crystal & symmetry & functional & G-modulus [GPa] & tensile modulus [GPa] \\
\hline
orthorhombic TiNiB & Cmcm, orthorhombic & r2SCAN meta-GGA & 143 & 353 \\
orthorhombic Pb2TeS & Pmn21, orthorhombic & r2SCAN meta-GGA & 19 & 49 \\
Cd4AsPI2 & Pc & r²SCAN+rVV10 & 10 & 27 \\
rhombohedral Nb4C3O2 & R-3m, rhombohedral & r2SCAN meta-GGA & 88 & 211 \\
tetragonal AuO & I41/a, tetragonal & r2SCAN meta-GGA & 37 & 100 \\
hexagonal Lu2Y & P6/mmm, hexagonal & r2SCAN meta-GGA & 29 & 70 \\
orthorhombic Y2GaSi2 & Immm, orthorhombic & r2SCAN meta-GGA & 53 & 132 \\
monoclinic CuNi4O5 & C2/m, monoclinic & r²SCAN+U & 93 & 242 \\
rhombohedral SrMn(CO3)2 & R-3c, rhombohedral & r²SCAN+U & 25 & 69 \\
orthorhombic Ni2WTe2 & Pnma, orthorhombic & r2SCAN meta-GGA & 20 & 50 \\
Mn3Al & I4/mmm & r2SCAN meta-GGA & 71 & 173 \\
tetragonal Pd2ZrS4 & I41/a, tetragonal & r2SCAN meta-GGA & 38 & 103 \\
orthorhombic Zr3Co3CuSnBi2 & Imm2, orthorhombic & r²SCAN+rVV10 & 64 & 167 \\
SiTe & Cmc21 & r²SCAN+rVV10 & 19 & 46 \\
cubic MgZr3 & Pm-3m, cubic & r2SCAN meta-GGA & 42 & 107 \\
orthorhombic Na3Cu3SeS2 & Cmcm, orthorhombic & r²SCAN+rVV10 & 29 & 72 \\
LiSc3O & Pm-3m & r2SCAN meta-GGA & 33 & 87 \\
tetragonal ZnSc8Hf4Zr2N15 & I4/m, tetragonal & r2SCAN meta-GGA & 168 & 408 \\
orthorhombic LiHoMgWN4 & Pna21, orthorhombic & r2SCAN meta-GGA & 33 & 88 \\
orthorhombic Sr3PdO4 & Pnma, orthorhombic & r²SCAN+rVV10 & 43 & 112 \\
orthorhombic RbNa2PO4 & Pmn21, orthorhombic & r2SCAN meta-GGA & 20 & 52.9 \\
tetragonal LiFe3AlSi3N8 & P-4, tetragonal & r2SCAN meta-GGA & 95 & 242 \\
V2ReTc & Fm-3m & r2SCAN meta-GGA & 144 & 371 \\
PtGeIrAsS2 & Pc & r²SCAN+rVV10 & 105 & 262 \\